DFT results

Formula & Symmetry & System & expt. & Theory & Remark & Result \\
\hline
La$_2$TaNbO$_8$ & Cm & - & - & DFT-PBEsol & - & average electron effective mass 1.07 m_e \\
La9AlSn2 & P4/mmm & neutral Al-on-Sn antisite, 24-atom cell, from the pure elements & - & DFT-PBEsol & - & formation enthalpy 1.31 eV \\
Hf$_2$PdH$_2$ & I4/mmm & (1 0 1) facet, 12.2 Å thick film & - & DFT-HSE06 & - & density of states within about 0.2 eV of the Fermi energy 0.424 states/eV per atom \\
Ti$_3$Mo$_2$Si$_3$C$_8$ & P3m1 & Al$_{\mathrm{Si}}$ (site 1 of 3), 8.33% Al substitution & - & rev-vdW-DF2 & - & density of states within about 0.4 eV of the Fermi energy 0.352 states/eV per atom \\
Nb$_2$IrSi$_2$ & P4/mbm & - & - & r²SCAN+SOC & - & calculated bandgap energy 0.00 eV \\
Si$_8$C$_2$Sn$_3$Ge$_3$ & C2 & - & - & DFT-PBEsol & - & density of states within about 0.4 eV of the Fermi energy 0.144 states/eV per atom; enthalpy of mixing ΔH$_{mix}$ from the Pmm2 end members Si$_4$CGe$_3$ and Si$_4$CSn$_3$ 18.12 meV atom⁻¹ \\
LiAgSb$_2$O$_4$ & Pm & - & - & DFT-PBEsol & - & volume per atom 15.1 Å3/atom \\
AuAgIn4 & P4/mmm & (101) surface, 11.3 Å film & - & DFT (LDA) & - & density of states within about 0.2 eV of the Fermi energy 0.481 states/eV per atom \\
Zr$_3$InN & Cmcm & - & - & DFT-r2SCAN & - & a-axis lattice constant 3.381 Å; b 11.93 Å; c-axis length 9.201 Å \\
Au & - & - & band gap 0 eV (a metal, no gap) & r²SCAN+SOC & - & calculated bandgap energy 0.00 eV \\
Hf$_2$ZrRu$_3$Ge$_2$Si & Amm2 & - & - & r²SCAN+SOC & - & ΔH$_f$ -0.91 eV/atom \\
InSb & - & neutral V$_{\mathrm{In}}$, antimony-rich, 32 atoms/cell & - & DFT-PBEsol & - & formation enthalpy 2.17 eV \\
Sr$_2$Ag$_3$AlSn$_4$ & C222 & K$_{\mathrm{Sr}}$, 1/6 substitution & - & MACE-MPA-0 (machine-learned potential) & - & substitutional energy 1.15 eV \\
Nb5Pd4As4 & I4/m & (110) surface, 7.4 Å film & - & DFT-r2SCAN & - & mean distance to the closest neighbouring atom 2.499 Å; height difference between the highest and lowest nuclei in the film 6.805 Å; shortest interatomic distance 2.378 Å \\
YAuAl & Pnma & - & - & r²SCAN+SOC & - & density of states within about 0.4 eV of the Fermi energy 0.473 states/eV per atom \\
IrCoNi$_2$Al$_4$ & I4mm & (1 0 0) facet, 8.0 Å thick film & - & DFT-r2SCAN & - & density of states within about 0.2 eV of the Fermi energy 0.523 states/eV per atom \\
Sr$_2$Zn$_6$Ga$_3$ & P-62m & (10-10) facet, 20.0 Å thick film & - & rev-vdW-DF2 & doubtful: it includes the strain energy of another functional's geometry & specific surface energy 0.81 J m-2 \\
RbCuTe$_3$ & C2/c & (0 0 1) facet, 11.5 Å thick film & - & DFT-HSE06 & doubtful: it includes the strain energy of another functional's geometry & specific surface energy 0.14 J m-2 \\
CaInGe & P63/mmc & - & - & DFT-PBEsol & - & elastic constant C$_{33}$ 49.96 GPa; elastic constant C$_{44}$ 36.27 GPa; ν$_{VRH}$ 0.261 \\
TaTiCoRu$_5$ & Pm & - & - & DFT-HSE06 & - & calculated bandgap energy 0.00 eV \\
FeMnCo2Ni8 & P-31m & - & - & DFT-HSE06 & - & ΔH$_f$ -0.12 eV/atom \\
Y$_2$PtIn & - & (110) slab, approximately 10 Å thick, indexed in the ordered unit cell, with Ga on the outermost In sites & - & DFT-HSE06 & doubtful: this k-mesh is coarse for a metal & WF 3.34 eV \\
Ba$_6$CaMg & I4/mmm & (1 0 0) facet, 12.7 Å thick film & - & DFT-r2SCAN & - & density of states within about 0.2 eV of the Fermi energy 1.438 states/eV per atom \\
PdNiSn & P2$_1$/m & - & - & DFT-PBEsol & - & lowest zone-centre optic mode frequency (negative when imaginary) 77.67 cm-1 \\